First-principles data

* AlGaSe$_4$Zn (I$\bar{4}$, No. 82): MACE-MPA-0 (machine-learned potential) ΔH$_f$ -0.8 eV per atom